First-principles data

| Compound | Case | Method | Remark | Result |
|---|---|---|---|---|
| Sn_Ga + F near the interface of amorphous HfO₂ on amorphous InGaZnO₄ | 1.1 Å into the amorphous InGaZnO4 from interface 1 | r²SCAN | one site in one model; a lower state of another sort isn't counted; includes a wider rearrangement of the stack; not checked against measurements | fluorine binding energy (positive when bound, relative to the free atom) for a charge-conserving reaction at q = +1 2.90 eV; E_bind of F (isolated-atom reference, positive = stable against loss of the atom), E_F at mid-gap of amorphous InGaZnO₄ 2.90 eV; binding energy E_b referenced to an isolated F atom, positive for a bound state, for the Fermi level at the conduction band minimum of amorphous InGaZnO₄ 3.63 eV |
| V_O+F near the interface of Al₂O₃ and Ga-terminated GaAs(001) | 0.1 Å into the amorphous Al2O3 from interface 1, the upper cation-terminated (001) face of GaAs against Al2O3 | HSE | one site in one model; not checked against measurements | fluorine binding energy (positive when bound, relative to the free atom) for a charge-conserving reaction at q = -1 6.07 eV |
| an O vacancy with added F near the interface of Al2O3 on As-terminated In0.5Ga0.5As(001) | 1.8 Å into the amorphous Al2O3 from interface 1, the upper As-terminated (001) face of In0.5Ga0.5As against Al2O3 | HISS | one site in one model; the carrier is trapped on other atoms nearby; not checked against measurements | fluorine binding energy (positive when bound, relative to the free atom) for a charge-conserving reaction at q = +1 6.77 eV |
| O vacancy complexed with added fluorine near the interface of an Al₂O₃ film with its Ge(001) substrate | 0.4 Å into the amorphous Al2O3 from interface 1, the upper (001) face of Ge against Al2O3 | r²SCAN | one site in one model; includes a wider rearrangement of the stack; the carrier is trapped on other atoms nearby; its rebonding leaves an atom further out short of a bond; its depth differs with its charge; not checked against measurements | fluorine binding energy (positive when bound, relative to the free atom) for a charge-conserving reaction at q = -1 5.18 eV |
| N vacancy with added F near the Al₂O₃/GaN(0001) interface | 6.2 Å into the GaN from interface 2, the N face, (000-1), of GaN against Al2O3 | r²SCAN | one site in one model; not checked against measurements | fluorine binding energy (positive when bound, relative to the free atom) for a charge-conserving reaction at q = +2 6.46 eV; fluorine binding energy (positive when bound, relative to the free atom) for a charge-conserving reaction at q = +1 4.05 eV; fluorine binding energy (positive when bound, relative to the free atom) for a charge-conserving reaction at q = 0 4.55 eV; binding energy of F in the p-type limit (E_F at the GaN VBM, free-atom reference, positive if bound) 6.29 eV; E_bind(F) (isolated-atom reference, exothermic positive, E_F at midgap of GaN) 5.11 eV; E_b vs. free F atom (E_F = E_c of GaN, > 0 if bound) 4.55 eV |
| •N≡Ga3 dangling bond with an added F, near the interface of SiO₂ on polar-face Al₀.₂₅Ga₀.₇₅N | 1.1 Å into the Al0.25Ga0.75N from interface 2, the N face, (000-1), of Al0.25Ga0.75N against SiO2 | HSE | one site in one model; the defect moves or rebonds away from this site; the site was built around H, so may be tight; a lower structure may be missing; a nearby site is lower; a lower state of another sort isn't counted; not checked against measurements | binding energy of F in the p-type limit (E_F at the Al₀.₂₅Ga₀.₇₅N VBM, free-atom reference, positive if bound) -0.22 eV |